According to r2SCAN+rVV10, a Ru atom (bonded to 4 O) of intact adsorbed RuO4 on fluorinated ZnO(101̄0) surface of wurtzite, 11.9 F per nm² (adsorbed at an areal density of 0.75/nm²) (remark: the surface is metastable, as it has a lower form) has a shortest bond length Ru-O of 1.67 Å, a longest bond length Ru-O of 1.72 Å and a height above the adsorbate-free surface's top heavy atom of 0.7 Å.